First-principles data

AlGeSe3 (P-31m, trigonal), at a temperature of 300 K by r²SCAN+rVV10 -> median phonon group velocity (heat-carrying modes, κ_max direction) 2.5 km s⁻¹, median relaxation time τ of the heat carriers in the direction of maximum thermal conductivity 19 ps
ZnNi3O7 (R-3, rhombohedral), at a temperature of 600 K by r²SCAN+U -> median phonon group velocity (heat-carrying modes, κ_max direction) 3.5 km s⁻¹, median relaxation time τ of the heat carriers in the direction of maximum thermal conductivity 14 ps
CsTmCdTe3 (Cmcm), at 300 K by r²SCAN+rVV10 -> median phonon group velocity (heat-carrying modes, κ_max direction) 1.1 km s⁻¹, median relaxation time τ of the heat carriers in the direction of maximum thermal conductivity 12 ps
Yb(OH)2Cl (P21/m, monoclinic), at a temperature of 300 K by r²SCAN+rVV10 -> median phonon group velocity (heat-carrying modes, κ_max direction) 1.8 km s⁻¹, median relaxation time τ of the heat carriers in the direction of maximum thermal conductivity 6.3 ps